[optPBE-vdW] Na2TlPTe4 in I-42m: volume = 35.6 Å³/atom
[HSE06] Ni4AgPdSn8 in C2/m: density of states within about 0.4 eV of the Fermi level = 0.277 states/eV per atom
[r2SCAN+SOC] BaPdSn2 in Cmcm (remark: doubtful: it includes the strain energy of another functional's geometry): energy of formation = -0.75 eV/atom
[r2SCAN] Be2CdZn2Se5 in I-4m2: mean electron mass = 0.18 m_e